Q: What does r²SCAN give for the 193Ir Mössbauer spectrum of Ca₄IrZn₃ (space group Pmm2, #25)?
A: The quadrupole splitting (Ir) is 1.94 mm/s, the field gradient Vzz (Ir) is 11.4 ×10²¹ V/m² and the field gradient's asymmetry (Ir) is 0.83.

Task: estimate the r²SCAN with spin–orbit coupling result for Ba3Mn2S7 (space group I4/mmm).
Answer: orbital moments (spins along c, Mn) 0.006 μB and orbital moments (spins along a, Mn) 0.004 μB

Q: What does r²SCAN+rVV10 with HSE06 band edges give for Amm2 BaTiO3(100) on I-43m Ca4Al6O13(100)?
A: The valence offset (film less substrate) is 0.28 eV and the conduction offset (film less substrate) is -1.80 eV.

Q: What does r²SCAN shifted to the HSE06 gap give for Na₄FeO₄ (space group P1̄, #2)?
A: The onset of direct absorption at 10 per μm is 2.88 eV.

Q: What does r²SCAN with spin–orbit coupling give for VMnCoAl (space group P4mm, #99)?
A: The magnetic anisotropy constant is -0.019 MJ/m³ and the magnetic anisotropy energy is -0.0027 meV per magnetic atom.

Task: estimate the r²SCAN with spin–orbit coupling result for Ca₃P₂ (space group C2/m, #12).
Answer: undoped conductivity over relaxation time (900 K) 4.5e-05 ×10¹⁸ per Ω m s

Q: What does r²SCAN give for LaRu2Ga2C (space group P4/mmm)?
A: The lowest plasmon is 14.31 eV and the width of hyperbolic range is 0.00 eV.

Q: What does HSE06 give for interstitial scandium in Sr₃ScP₃ (space group P2₁/c, #14) (remark: further charges may be stable)?
A: The transition level below conduction band (+2/+1) is 0.51 eV.